Simulation summary

## osmium (P6_3/mmc, no. 194), Ca in solid solution
PBEsol on r2SCAN geometries results
remark: the same calculation in r2SCAN missed its lab check on differences between solutes
equilibrium vacancy-mechanism diffusion activation energy Q, measured from its lowest-energy site: 5.73 eV

## wolfram (Im-3m, no. 229), Os in solid solution
PBEsol on r2SCAN geometries results
remark: the same calculation in r2SCAN missed its lab check on differences between solutes
equilibrium vacancy-mechanism diffusion activation energy Q, measured from its lowest-energy site: 4.55 eV

## zirconium (P6_3/mmc, no. 194), V in solid solution
PBEsol on r2SCAN geometries results
remark: the same calculation in r2SCAN missed its lab check on differences between solutes
equilibrium vacancy-mechanism diffusion activation energy Q, measured from its lowest-energy site: 2.82 eV

## elemental silver (Fm-3m, no. 225), Sc in solid solution
r2SCAN results
remark: this method missed its lab check on differences between solutes
equilibrium vacancy-mechanism diffusion activation energy Q, measured from its lowest-energy site: 1.42 eV

## rhenium (P6_3/mmc, no. 194), Sb in solid solution
PBEsol on r2SCAN geometries results
remark: the same calculation in r2SCAN missed its lab check on differences between solutes
equilibrium vacancy-mechanism diffusion activation energy Q, measured from its lowest-energy site: 4.95 eV

## niobium metal (Im-3m, no. 229), Be in solid solution
r2SCAN results
remark: this method missed its lab check on differences between solutes
equilibrium vacancy-mechanism diffusion activation energy Q, measured from its lowest-energy site: 3.41 eV

## Au (Fm-3m), dissolved Ag
optB86b-vdW on r2SCAN geometries results
remark: the same calculation in r2SCAN missed its lab check on differences between solutes
equilibrium vacancy-mechanism diffusion activation energy Q, measured from its lowest-energy site: 1.21 eV

## aluminium (Fm-3m, no. 225), Co in solid solution
optB86b-vdW on r2SCAN geometries results
remark: the same calculation in r2SCAN missed its lab check on differences between solutes
equilibrium vacancy-mechanism diffusion activation energy Q, measured from its lowest-energy site: 1.87 eV